First-principles data

## interstitial H near the interface of nitrided SiO2 on 4H-SiC(11-20), 3.8 Å into the amorphous SiO2 from interface 2, bonded to 1 N at charge +1, bonded to 1 Si at charge -1
TASK results
remark: one site in one model; a metastable level in HSE06; the same calculation in HSE06 missed its lab check
Fermi level above the 4H-SiC VBM at which charge states 0 and -1 have equal formation energy: 0.68 eV